Calculated properties

[GW (G0W0 from PBEsol)] orthorhombic RbAgH2Br4 (space group I222, orthorhombic): calculated energy band gap = 4.7 eV
[HSE06 hybrid DFT] tetragonal BaRuP(101) surface (space group P4/nmm, tetragonal), 11.2-Å-thick slab: calculated energy band gap = 0.0 eV
[HSE06 hybrid DFT] rhombohedral CaTlTeI (space group R3m, rhombohedral), isolated sheet, 1-layer slab: calculated energy band gap = 3.1 eV
[DFT (PBEsol)] monoclinic Y6PSe3S2 (space group C2/m, monoclinic): calculated energy band gap = 0.0 eV